Simulation summary

When As_C in C1 Ge1 Si2 [P3m1] (1 in every 9 substituted) is calculated with PBEsol (remark: doubtful: it includes the strain energy of another functional's geometry), the substitutional energy is -0.74 eV.

When a sheet of Bi1 Sb1 Se1 Te2 [R3m] (2-layer) is calculated with PBE+D3(BJ) (remark: doubtful), the ionization potential is 4.58 eV.